At the ωB97M-V/SMD//B3LYP-D4 level, the aqueous cleavage of the Ge-Sn bond of GeH2(OH)-SnH3 (a cluster model of GeSn) by F⁻ (3 further explicit waters, etchant at 1 mol/L, direct path with no adduct) (remark: this method missed its lab check) shows an electronic energy of the reactant complex relative to the separated reactants of -41.8 kJ/mol, an electronic energy of the first transition state relative to the separated reactants (Ge-F forms and Ge-Sn breaks) of 49.4 kJ/mol, an electronic energy of the intermediate relative to the separated reactants (with the bond broken and a new group on the center) of 15.8 kJ/mol, an electronic energy of the second transition state relative to the separated reactants (Ge-O forms and H transfer) of 73.9 kJ/mol and an electronic energy of the product complex relative to the separated reactants of -8.4 kJ/mol.
At the ωB97M-V/SMD//B3LYP-D4 level, aq. Br2 oxidation of GeH2(OH)-SGeH3 (Ge-S bond, GeS2 cluster model) (3 further explicit waters, etchant at 1 mol/L, multistep oxidation) (remark: this method missed its lab check) shows an electronic energy of the reactant complex relative to the separated reactants of -34.6 kJ/mol, an electronic energy of the first intermediate relative to the separated reactants (with the bond whole) of -47.3 kJ/mol, an electronic energy of the second intermediate relative to the separated reactants (with the bond broken and a new group on the center) of -88.1 kJ/mol, an electronic energy of the third transition state relative to the separated reactants (H transfer) of -87.1 kJ/mol, an electronic energy of the third intermediate relative to the separated reactants (with the bond broken and a new group on the center) of -92.4 kJ/mol and an electronic energy of the product complex relative to the separated reactants of -100.0 kJ/mol.